Q: What does vdW-DF3-opt2 give for the AlGa3N2P2 (11-20) surface in R3m (film 8.8 angstroms in thickness)?
A: The computed lowest direct band-gap energy E_dir is 0.426 eV.

Task: estimate the N12-SX result for the HgSbP (11-20) surface in P3m1 (film 7.7 angstroms in thickness).
Answer: computed lowest direct band-gap energy E_dir 0.714 eV

Q: What does GGA-PBEsol give for the Na5BrI4 (001) surface in I4/mmm (film 15.8 angstroms in thickness)?
A: The computed lowest direct band-gap energy E_dir is 3.731 eV.

Q: What does HSE06 give for the B4NP2As (010) surface in Cm (film 4.6 angstroms in thickness)?
A: The computed lowest direct band-gap energy E_dir is 0.739 eV.